Computed values

| Formula | Symmetry | System | Functional | Calculated band gap E_g [eV] |
|---|---|---|---|---|
| CsRbSn2Br6 | #123 | biaxial ε_∥ = +1%, (100) plane | HSE06@PBE | 1.02 |
| ordered Ge0.75Si0.25O2 | #65 | - | LDA | 1.76 |